Simulation summary

Crystal; Space group; System; Theory; Remark; E_vac − E_VBM [eV]
monoclinic ordered Sc₀.₆Ga₀.₄N; C2/m, No. 12; (100) surface plane, 3.5-Å-thick slab; LDA; -; 5.18
orthorhombic indium monobromide; Cmcm, No. 63; (010) surface plane, 6.0-Å-thick slab; r2SCAN; -; 5.15
Ge2BiSbTe5; Cm; (010) surface, 9.1 Å film; WC; -; 4.52
monoclinic In₅GaSe₆; Cm, No. 8; isolated sheet, 2 monolayers; PBE+D3(BJ); doubtful; 5.55
CdSe; -; (110) film, about 9 Å thick, with Te for the outermost Se; WC; -; 5.20
Ge2SSe; -; sheet; LAK; doubtful; 4.24
cubic plumbous fluoride; -; (111) surface plane, 3.4-Å-thick slab; PBEsol; -; 6.73
orthorhombic ordered Hf₀.₅Zr₀.₅O₂; Pmmn, No. 59; (100) surface plane, 5.4-Å-thick slab; PBE; -; 4.79